First-principles data

[r²SCAN] sodium silver fluoride (NaAg2F3) in Pmmn, orthorhombic: average net Bader charge per Na atom = 0.90 e, average net Bader charge per Ag atom = 0.73 e, average net Bader charge per F atom = -0.78 e
[r²SCAN] BaLuCuSe2S in Cmcm, orthorhombic: density of states effective mass for electrons = 0.54 mₑ, N_C (300 K) = 1e+19 per cm³, energy separation to the next conduction band = 0.60 eV, hole mass = 0.78 mₑ, density of states effective mass of holes = 0.85 mₑ, N_v at room temperature = 2e+19 per cm³
[HSE06] cobalt scandium chloride (CoSc7Cl12) in R-3, rhombohedral: calculated smallest direct gap = 0.67 eV, calculated band-gap energy (incl. SOC) = 0.65 eV, calculated direct gap E_g,dir with spin-orbit coupling included = 0.67 eV
[r2SCAN+U] Fr6NiSi2O8 in P-1: average volume per atom = 22.8 Å³ per atom
[r2SCAN+rVV10] Fr2PuO2Cl4 in C2/m, monoclinic: NN Pu–O separation = 1.75 angstrom, NN Pu–Cl separation = 2.66 angstrom, NN Fr–O separation = 3.39 angstrom
[r²SCAN] Ba-Co-Zn-Ga compound BaCoZnGa2 in P4/mmm, tetragonal: net magnetization = 0.17 Bohr magnetons per atom
[r2SCAN+U shifted to the HSE06 gap] Ca2V(PO4)(P2O7) in P21/c, monoclinic: index of refraction at 4° to the a-axis for a wavelength of 589 nm = 1.69, refractive index along the b axis at 589 nm = 1.71, 589 nm index of refraction with vibration direction nearly normal to (001) = 1.73
[r²SCAN] cesium palladium rhodium fluoride (CsPdRhF6) in Imma, orthorhombic: average net Bader charge per Cs atom = 0.95 e, average net Bader charge per Pd atom = 1.33 e, average net Bader charge per Rh atom = 1.68 e, average net Bader charge per F atom = -0.66 e
[r²SCAN] Mg2Ni3Si5 in Cmc21: optical reflectivity R at 450 nm = 54 %, optical reflectivity R at 550 nm = 51 %, optical reflectivity R at 633 nm = 52 %, optical reflectivity R at 650 nm = 52 %
[r²SCAN] hafnium copper antimonide (Hf6CuSb2) in P-62m, hexagonal, 121Sb nuclear gamma resonance (NGR) spectrum: δ(Sb) relative to InSb = 2.41 mm/s, Sb quadrupole coupling constant = -0.38 mm/s, antimony electric field gradient (V_zz) = 0.87 ×10²¹ V/m², EFG asymmetry parameter η at the Sb site = 0.00
[r²SCAN] chromium manganese silicide (Cr2MnSi) in Immm, orthorhombic: lightness in the CIE L*a*b* color space = 80, a* = 0.00, yellowness (b*) = 0.00, C* (CIELAB color) = 0.00
[r²SCAN] ZrVO4F in C2/m, monoclinic: formation energy from the elements = -3.19 eV per atom
[r²SCAN] tantalum vanadium molybdenum boride (TaVMo2B4) in Amm2, orthorhombic: real part ε_1 of the complex permittivity for 633 nm light = -0.65, ε_2 at 633 nm = 20
[r²SCAN] sodium manganese titanium sulfide (NaMnTiS4) in P2/m, monoclinic: saturation magnetization = 0.32 T, spin polarisation at the Fermi level = 98 %
[r²SCAN] Fe-Ir-Pt compound FeIr2Pt in I-4m2, tetragonal: average volume per atom = 14.1 Å³ per atom
[r²SCAN] tau-Ni20AlB14: nickel 3d occupation number per atom = 8.8, normalized first moment of the occupied Ni 3d projected density of states about E_F = -2.50 eV, aluminum 3p occupation number per atom = 2.3, normalized first moment of the occupied Al 3p projected density of states about E_F = -4.90 eV, boron 2p occupation number per atom = 2.7, normalized first moment of the occupied B 2p projected density of states about E_F = -5.53 eV